optB86b-vdW predicts that a neutral Hg interstitial in Cd₅Hg₃Se₆Te₂ (space group No. 1) (32-atom cell, from the pure elements) (remark: doubtful: it includes the strain energy of another functional's geometry) has a formation energy of 1.60 eV.